Computed values

Crystal, Method, Remark, Result
"Al for Si in plane 3 (site 1, with 4 Si as neighbours) at a contact of amorphous Ti0.50Si0.50 on Si, sample 11", "HSE06 (our DFT code, unrelaxed, k points: 2)", -, segregation energy from the bulk -0.85 eV; shift of the electron barrier 0.375 eV
sample 7 of the Si/amorphous Ti0.50Si0.50 junction with Si replaced by P at site 1 of the film (neighbour shell of 3 Ti and 2 Si), "r2SCAN (VASP, relaxed, k points: 4)", -, segregation energy from the bulk -0.98 eV; shift of the electron barrier -0.03 eV; volume added by the dopant 0.0730 Å³
"P in a void of the film (site 2, with 3 Hf and 5 Si as neighbours) at a contact of amorphous Hf0.50Si0.50 on Si, sample 3", HSE06 + SOC, the film changed, segregation energy from the bulk -0.02 eV; shift of the electron barrier -0.087 eV
"C for Si in plane 2 (site 1, with 2 Ge and 2 Si as neighbours) at a contact of amorphous Ti0.50(Si,Ge)0.50 on Si0.5Ge0.5, sample 17", "r2SCAN (our DFT code, on VASP's structure)", -, segregation energy from the bulk -0.2 eV; shift of the electron barrier 0.007 eV
"P-doped a-Ti0.50(Si,Ge)0.50/Si0.5Ge0.5 contact (wide sample 10, dopant on Si site 1 in plane 3, coordination: 1 Ge + 3 Si)", "r2SCAN (VASP, unrelaxed, k points: 3)", -, segregation energy from the bulk -0.71 eV; shift of the electron barrier -0.328 eV
"sample 4 of Si0.5Ge0.5 contacted by amorphous Ti0.33(Si,Ge)0.67 with the Si atom at site 1 of plane 4 (adjacent to 1 Ge and 3 Si) replaced by Sn", HSE06 + SOC, -, segregation energy from the bulk 0.02 eV; shift of the electron barrier 0.016 eV
"Ga in place of Ge in the film of an a-Ti0.50(Si,Ge)0.50-on-Si0.5Ge0.5 contact (site 15 of wide sample 4, coordination 5 Ti + 2 Ge + 2 Si)", "r2SCAN (our DFT code, on VASP's structure, k points: 3)", -, segregation energy from the bulk -0.55 eV; shift of the electron barrier -0.002 eV
silicon contacted by amorphous Ti0.50Si0.50 (sample 23) with Ga in place of Si at site 1 of plane 2 (4 neighboring Si atoms), HSE06 + SOC, -, segregation energy from the bulk -0.62 eV; shift of the electron barrier 0.284 eV
"As-doped a-Ti0.50Si0.50/Si contact (wide sample 5, dopant on Si site 11 in the film, next to 4 Ti + 3 Si)", "HSE06 (VASP, unrelaxed, k points: 2)", -, segregation energy from the bulk -0.44 eV; shift of the electron barrier -0.01 eV
silicon contacted by amorphous Ti0.50Si0.50 (sample 14) with S in place of Si at site 1 of plane 2 (4 neighboring Si atoms), HSE06 + SOC, -, segregation energy from the bulk -2.22 eV; shift of the electron barrier -0.01 eV
"Sb for Ge in plane 5 (site 3, with 2 Ge and 2 Si as neighbours) at a contact of amorphous Ti0.50(Si,Ge)0.50 on Si0.5Ge0.5, sample 22", "r2SCAN (VASP, relaxed, k points: 4, spin orbit: False)", -, segregation energy from the bulk -0.34 eV; shift of the electron barrier -0.833 eV; volume added by the dopant 6.52 Å³
sample 3 of the Si/amorphous Ni0.50Si0.50 junction with Si replaced by P at site 1 of the film (neighbour shell of 1 Ni and 3 Si), "r2SCAN (our DFT code, on VASP's structure, k points: 4)", -, segregation energy from the bulk -0.92 eV; shift of the electron barrier -0.076 eV